Simulation summary

monoclinic Sc$_{5}$CO$_{5}$ in C2/m, no. 12 was studied in isotropic Eliashberg theory in r²SCAN, where its superconducting temperature by isotropic Eliashberg theory in r2SCAN equals 0.0 K.
Within isotropic Eliashberg theory in r²SCAN, osbornite (titanium nitride) is found to have a superconducting temperature by isotropic Eliashberg theory in r2SCAN of 11.6 K. Experiment gives it a superconducting temperature of 5 K.
Within isotropic Eliashberg theory in r²SCAN, orthorhombic Ca$_{3}$IrSi$_{3}$ in Cmcm, no. 63 is found to have a superconducting temperature by isotropic Eliashberg theory in r2SCAN of 0.1 K.
orthorhombic CaIrSn in Pnma, no. 62 was studied in isotropic Eliashberg theory in r²SCAN, where its superconducting temperature by isotropic Eliashberg theory in r2SCAN equals 0.2 K.